Within SevenNet-l3i5 (machine-learned potential), ZrAgF6 (space group Fm-3m) is found to have a bulk modulus of 77 GPa.
Cu4InAl (space group C2/m) was studied in r2SCAN, where its bulk modulus equals 130 GPa.